At the r2SCAN meta-GGA level, LaRh2P2 in P4/nmm shows a volume of 17 Å³ per atom.
At the r2SCAN+rVV10 level, TlCu3TiSe4 in P-43m shows a magnetic moment of 0.0 μB per atom.
At the r2SCAN meta-GGA level, bismuth(III) arsenate in I41/amd shows an electronic permittivity of 4.41, a lowest optical vibration at Γ of 66 cm⁻¹ and a highest vibration at Γ, with the longitudinal shift of 895 cm⁻¹.
According to PBEsol, for the best-conducting or the mean polarisation, BaTl5 in P6/mmm (wavelength: 250, thickness: 10) has an energy of the lowest plasmon for the best-conducting or the mean polarisation of 9.32 eV.